DFT results

r2SCAN gives the (010) surface of CoNiSi2 [Pmc21] (17.5 Å film) (remark: doubtful: it includes the strain energy of another functional's geometry) an E_surf of 3.20 J/m².
r2SCAN predicts that the (100) surface of Sc4AlN5 [C2/m] (18.0 Å film) (remark: doubtful: it includes the strain energy of another functional's geometry) has an E_surf of 3.80 J/m².
rev-vdW-DF2 predicts that the (100) surface plane of orthorhombic Rb2PdTe2 [Immm] (slab thickness = 7.9 Å) (remark: doubtful: it includes the strain energy of another functional's geometry) has an E_surf of 0.63 J/m².
PBE gives the (010) surface plane of monoclinic Ge5SSeTe3 [Cm] (slab thickness = 8.2 Å) an E_surf of 0.20 J/m².